Calculated properties

compound & space group & system & method & remark & surface energy γ [J/m²] \\
\hline
Pt2Pd5 & C2/m & (001) surface plane, d_slab = 18.2 Å & WC & doubtful: it includes the strain energy of another functional's geometry & 2.1 \\
Au5BiS4 & P-1 & (100) surface, 12.1 Å film & mBEEF & doubtful: it includes the strain energy of another functional's geometry & 0.2 \\
NiCuAl3 & R3m & (11-20) surface plane, d_slab = 4.2 Å & LDA & doubtful: it includes the strain energy of another functional's geometry & 1.6 \\
Mg2Cd2S3Te & P3m1 & (11-20) surface plane, d_slab = 4.2 Å & r2SCAN & - & 0.3 \\
Ag4Cu & I4/m & (100) surface, 9.5 Å film & r2SCAN & - & 1.2 \\
BaRhZn2 & R3m & (11-20) surface, 4.4 Å film & PET-OMat-S (machine-learned potential) & - & 0.6 \\
Ba2Se3 & Cmc21 & (010) surface plane, d_slab = 4.4 Å & PBEsol & - & 0.3 \\
CaIrGa4 & Pmma & (001) surface, 13.8 Å film & PET-MAD-S 1.6 (machine-learned potential) & - & 1.0 \\
In4AlN5 & I-4m2 & (100) surface plane, d_slab = 6.9 Å & r2SCAN & doubtful: the cells may differ in a second way, such as a distortion that only some of them made, so their differences needn't come from the stated change & 1.6 \\
Fe5Co3 & I4/mmm & (100) surface plane, d_slab = 7.9 Å & PBEsol & - & 2.8 \\
Zn3SSe2 & I-4m2 & (100) surface plane, d_slab = 5.9 Å & r2SCAN+D4 & doubtful: it includes the strain energy of another functional's geometry & 0.6 \\
W2PtPd3 & Pmm2 & (110) surface plane, d_slab = 9.0 Å & r2SCAN+SOC & doubtful: it includes the strain energy of another functional's geometry & 2.1 \\
YPd2Zn4 & P42/mnm & (100) surface plane, d_slab = 7.3 Å & r2SCAN & - & 1.5 \\
Ba2AgO4 & I4/mmm & (001) surface, 6.4 Å film & SevenNet-l3i5 (machine-learned potential) & - & 0.3 \\
BaZnO2 & Pna21 & (110) surface, 9.6 Å film & LDA & doubtful: it includes the strain energy of another functional's geometry & 0.8 \\
Co3AgCu3 & R3m & (11-20) surface plane, d_slab = 6.4 Å & PBEsol & - & 1.9 \\
LuH2O2Cl & P21/m & (010) surface, 3.5 Å film & r2SCAN+D3(BJ)+SOC & doubtful: it includes the strain energy of another functional's geometry & 0.5 \\
ScAgSe2 & P212121 & (001) surface, 13.1 Å film & vdW-DF-cx & doubtful: it includes the strain energy of another functional's geometry & 0.7 \\
Ru2Pt3 & R-3m & (10-11) surface, 7.0 Å film & MACE-MPA-0 (machine-learned potential) & - & 2.3 \\
Ca5ZnPb3 & P63/mcm & (10-10) surface plane, d_slab = 8.1 Å & HSE06 & doubtful: it includes the strain energy of another functional's geometry & 0.7 \\
Cs2TlMnCl6 & Fm-3m & (110) surface plane, d_slab = 7.5 Å & r2SCAN & - & 0.2 \\
Mg3ZrPt2 & Pmc21 & (110) surface plane, d_slab = 7.4 Å & PET-OMat-S (machine-learned potential) & - & 1.3 \\
Sc2CrC2 & C2/m & (001) surface plane, d_slab = 5.5 Å & HSE06 & doubtful: it includes the strain energy of another functional's geometry & 1.9 \\
TiPd7 & I4/mmm & (100) surface plane, d_slab = 9.7 Å & PBEsol & - & 2.0 \\
Ti4SnC2P & P-6m2 & (11-20) surface, 7.9 Å film & r2SCAN+D3(BJ)-ATM & - & 2.5 \\
Te & Pm-3m & (111) surface plane, d_slab = 9.1 Å & LDA & - & 0.5 \\
Tl2RuCl2Br4 & C2/m & (110) surface plane, d_slab = 5.7 Å & SevenNet-l3i5 (machine-learned potential) & - & 0.0 \\
Zr4Ag & I4/m & (101) surface, 3.6 Å film & BEEF-vdW & doubtful: it includes the strain energy of another functional's geometry & 1.8 \\
Zn2Al7 & P-31m & (10-10) surface plane, d_slab = 12.7 Å & MACE-MPA-0 (machine-learned potential) & - & 0.8 \\
Ta3Mo & Pmma & (100) surface plane, d_slab = 9.2 Å & PET-OMAD-S (machine-learned potential) & - & 2.7 \\
GaAl4As4Sb & I-4m2 & (100) surface, 8.2 Å film & SCAN+rVV10 & doubtful: it includes the strain energy of another functional's geometry & 0.9 \\
Y3AuAl3Ge2 & P-62m & (10-10) surface plane, d_slab = 12.1 Å & PET-MAD-S 1.6 (machine-learned potential) & - & 1.1 \\